First-principles data

r²SCAN gives GaAl<sub>2</sub>As<sub>3</sub> [Imm2] (external pressure of 4 GPa) a lattice constant a of 3.950 Å, a lattice constant b of 11.85 Å, a lattice constant c of 5.581 Å, a density of 4.431 g/cm³, a mean distance to the nearest neighbour of 2.417 Å and a shortest distance from Al to its first shell of neighbours of 2.417 Å.
PBEsol predicts that B<sub>2</sub>AsSb [P-4m2] (uniaxial [001] strain of -2.25%) has an energy relative to the unstrained cell of 4.970 meV/atom and a uniaxial stress, positive in tension of -4.411 GPa.
r²SCAN gives LiKMoSe4 [I-4] a mean electronic relative permittivity of 3.825 and a long-wavelength refractive index (mean over directions) of 1.956.
BEEF-vdW predicts that W<sub>3</sub>MoS<sub>4</sub>O<sub>4</sub> [Pm] (uniaxial [100] strain of -1%) has a volume of 15.9 Å³/atom.
HISS gives zirconium ditelluride (ZrTe<sub>2</sub>) [P2<sub>1</sub>/m] a computed smallest direct gap of 1.292 eV.
HSE06 predicts that Nb<sub>2</sub>PdSi<sub>2</sub> [Immm] has a density of states within about 0.2 eV of the Fermi level of 0.229 states/eV per atom, a shear modulus (Hill average) of 112.9 GPa, a Young's modulus (Hill average) of 287.6 GPa, a Poisson's ratio (Hill average) of 0.274, a longitudinal speed of sound in a polycrystal of 6.871 km/s and a transverse speed of sound in a polycrystal of 3.834 km/s.
SevenNet-l3i5 (machine-learned potential) gives CeSnO<sub>4</sub> [P4/mmm] (ε<sub>biax</sub> = -3% in the (001) plane) an energy relative to the unstrained cell of 30.54 meV/atom and a mean in-plane stress, positive in tension of -13.11 GPa.
HSE06 gives Mg<sub>2</sub>Y<sub>2</sub>HgAu<sub>3</sub> [I4mm] an elastic constant C33 of 113.6 GPa, an elastic constant C44 of 35.83 GPa, a Poisson's ratio (Hill average) of 0.295, a longitudinal speed of sound in a polycrystal of 3.425 km/s, a transverse speed of sound in a polycrystal of 1.847 km/s and an elastic Debye temperature of 221.8 K.
HSE06 predicts that Sr<sub>2</sub>AuAs [R-3m] has a mean electron mass of 0.26 m_e.
PBEsol predicts that Be3ZnSe4 [P-43m] (at 12 GPa) has a lowest optical phonon at the zone centre (negative if imaginary) of 89.63 cm⁻¹, a mean electronic relative permittivity of 6.593, a mean lattice thermal conductivity at 300 K of 33.45 W/(m K), a mean lattice thermal conductivity at 300 K with a single isotope of each element of 38.29 W/(m K), a long-wavelength refractive index (mean over directions) of 2.568 and a birefringence (extraordinary less ordinary index) of 0.000.
r²SCAN predicts that ordered CdS<sub>0.75</sub>Se<sub>0.25</sub> [I4/mmm] (remark: without LO-TO splitting) has a top optical phonon of 250 cm-1.
r²SCAN predicts that GaAl<sub>5</sub>P<sub>5</sub>As [Cm] (+2% (001) biaxial strain, out-of-plane dimension fixed) has a mean distance to the nearest neighbour of 2.399 Å, a shortest distance from As to its first shell of neighbours of 2.455 Å and a longest distance from As to its first shell of neighbours of 2.470 Å.